Simulation summary

Within HSE06, delta-Pd$_{2}$Al$_{3}$ is found to have a cell volume per atom of 15.9 Å3/atom.
Within r2SCAN, Ba3 O9 Sr1 Ta2 [P-3m1] is found to have a lowest Γ-point phonon frequency excluding acoustic modes (imaginary reported as negative) of -88.58 cm^-1, a mean electronic dielectric constant ε$_{∞}$ of 4.096, a polarization-averaged long-wavelength refractive index of 2.024 and a birefringence n$_{∥}$ − n$_{⊥}$ relative to the optic axis of -0.055.
Within r2SCAN, As1 Bi1 Ga1 In1 [P3m1] is found to have a cell volume per atom of 30.2 Å3/atom.
TaPdS2 [R-3m] was studied in PET-OMat-S (machine-learned potential), where its E$_{form}$ equals -0.69 eV atom⁻¹.